Within r2SCAN, slip by 1/2[1-11] on (011) in Sn (I41/amd) (remark: not checked against measurements) is found to have an unstable stacking energy, atoms relaxed only perpendicular to the fault plane of 336 mJ/m², a fraction of the full slip at which the generalized stacking fault energy peaks, relaxed only along the normal of 0.52 and a peak restoring shear stress from the GSFE curve, normal-only relaxation of 2.91 GPa.